First-principles data

At the rev-vdW-DF2//r²SCAN+rVV10 level, a full inhibitor layer of 1,2,4-triazole (bound by triazole + NH2* → C2H2N3* + NH3) on amorphous Si₃N₄ with 4.3×10¹⁴ cm⁻² NH₂ and 4.3×10¹⁴ cm⁻² NH (1.16 nm² cell, 3.4 molecules per nm²) (remark: r2SCAN+rVV10 missed its lab check on layers' densities and losses; one patch of a glass that a learned potential made; the slab has a lower form; this layer may not form) shows a mean energy of reaction per molecule of -0.23 eV and a reaction energy of re-inserting the least stable molecule into the layer of 0.02 eV.
According to RPBE//r²SCAN+rVV10, a full inhibitor layer of butyl(dimethylamino)dimethylsilane (bound by SiMe2(nBu)(NMe2) → SiC8H20N* + ½ H2) on pristine TiN(100) (1.78 nm² cell, 1.7 molecules per nm²) (remark: r2SCAN+rVV10 missed its lab check on layers' densities and losses; this layer may not form) has a mean energy of reaction per molecule of 1.48 eV and a reaction energy of re-inserting the least stable molecule into the layer of 2.01 eV.